First-principles data

Within DFT (PBEsol), the (11-20) surface of AgCoO2 (space group R-3m) (5.7 Å film) is found to have a surface energy σ of 1.51 J/m².

Within PET-MAD-S 1.6+D3(BJ) (machine-learned potential), the (11-20) facet of cadmium zinc sulfide Cd2Zn3S5 (space group R3m, #160) (film 5.9 angstroms in thickness) is found to have a surface energy σ of 0.61 J/m².

The (11-20) facet of magnesium zinc oxide MgZnO2 (space group P3m1, #156) (film 9.9 angstroms in thickness) was studied in PBE+D3(BJ) (remark: doubtful: it includes the strain energy of another functional's geometry), where its surface energy σ equals 1.39 J/m².

Within DFT (PBE), the (100) facet of rutile TiO2 (film 11.5 angstroms in thickness) (remark: doubtful: it includes the strain energy of another functional's geometry) is found to have a surface energy σ of 0.64 J/m². In the lab, TiO2 (rutile, P42/mnm) shows a mean surface energy of 2.2 J/m² (surface enthalpy).

The (110) facet of Heusler Ni2MnSn (film 4.3 angstroms in thickness) was studied in CHGNet 0.3.0 (machine-learned potential), where its surface energy σ equals 0.75 J/m².

The (100) surface of ScAlN2 (space group C2/m) (19.7 Å film) was studied in MACE-MPA-0 (machine-learned potential), where its surface energy σ equals 1.07 J/m².

The (001) facet of orthorhombic IrSi (film 12.5 angstroms in thickness) was studied in DFT (PBE) (remark: doubtful: it includes the strain energy of another functional's geometry), where its surface energy σ equals 2.41 J/m².

The (11-20) facet of SnSi4C3Ge2 (space group P3m1, #156) (film 6.9 angstroms in thickness) was studied in DFT (PBEsol), where its surface energy σ equals 0.78 J/m².

The (001) surface of rock-salt LaAs (space group Fm-3m) (15.5 Å film) was studied in PET-OMAD-S (machine-learned potential), where its surface energy σ equals 0.48 J/m².

Within DFT (PBE), the (10-10) facet of wurtzite BP (film 8.3 angstroms in thickness) is found to have a surface energy σ of 1.46 J/m².

The (110) facet of NiCuAl2 intermetallic (space group P4/mmm, #123) (film 4.1 angstroms in thickness) was studied in PET-OMat-S (machine-learned potential), where its surface energy σ equals 1.28 J/m².

Within DFT (PBE), the (001) facet of alpha-cristobalite-like CO2 (space group P41212, #92) (film 7.1 angstroms in thickness) is found to have a surface energy σ of -0.73 J/m².

The (001) facet of europium sulfide EuS (space group Fm-3m, #225) (film 11.4 angstroms in thickness) was studied in DFT (PBEsol), where its surface energy σ equals 0.59 J/m².

The (100) facet of tungsten molybdenum silicide WMoSi4 (space group C2/m, #12) (film 7.8 angstroms in thickness) was studied in DFT (LDA), where its surface energy σ equals 2.70 J/m².

Within DFT (PBEsol), the (11-20) facet of CdAg intermetallic (space group P-6m2, #187) (film 10.5 angstroms in thickness) is found to have a surface energy σ of 0.89 J/m².

Within PET-MAD-S 1.6 (machine-learned potential), the (010) facet of PtPdMg2 intermetallic (space group C2/m, #12) (film 7.5 angstroms in thickness) is found to have a surface energy σ of 1.31 J/m².

The (101) facet of potassium nickel sulfide KNi2S2 (space group I4/mmm, #139) (film 7.3 angstroms in thickness) was studied in DFT (PBE), where its surface energy σ equals 0.31 J/m².

Within DFT (PBE), the (100) surface of La2Sb (space group I4/mmm) (7.0 Å film) is found to have a surface energy σ of 0.78 J/m².

Within DFT (PBEsol), the (11-20) surface of InAl2P3 (space group P3m1) (7.9 Å film) is found to have a surface energy σ of 0.82 J/m².

The (010) facet of WSiGe (space group Pmmn, #59) (film 12.0 angstroms in thickness) was studied in DFT (PBEsol), where its surface energy σ equals 2.23 J/m².

Within MACE-MPA-0 (machine-learned potential), the (010) surface of ZrTiSi2 (space group P21/m) (5.5 Å film) is found to have a surface energy σ of 1.86 J/m².

Within DFT (PBEsol), the (11-20) facet of cadmium zinc selenide CdZn4Se5 (space group R3m, #160) (film 6.1 angstroms in thickness) is found to have a surface energy σ of 0.40 J/m².

The (010) facet of LiAuAsCl (space group Pmmn, #59) (film 7.1 angstroms in thickness) was studied in PBE+D3(BJ) (remark: doubtful: it includes the strain energy of another functional's geometry), where its surface energy σ equals 0.70 J/m².

The (10-10) surface of wurtzite GaSb (space group P63mc) (14.9 Å film) was studied in DFT (LDA) (remark: doubtful: it includes the strain energy of another functional's geometry), where its surface energy σ equals 0.57 J/m².